First-principles data

Ag3I2Na3O2 (P-4m2, #115), -1% biaxial strain parallel to (001) / DFT (PBEsol) / lattice parameter along the a axis 4.589 angstrom / c-axis length 9.087 angstrom / theoretical density 5.886 g/cm³ / average distance from each atom to its closest neighbor 2.451 angstrom / shortest Ag nearest-neighbour distance 2.219 angstrom / largest Ag–ligand distance in the first coordination shell 2.299 angstrom
SiGe3N4O2 (P1), +1.6% uniaxial strain along [010] / DFT (PBE) / lattice parameter along the a axis 5.096 angstrom / unit-cell parameter b 5.563 angstrom / c-axis length 5.465 angstrom / theoretical density 4.016 g/cm³ / average distance from each atom to its closest neighbor 1.748 angstrom / shortest Si nearest-neighbour distance 1.644 angstrom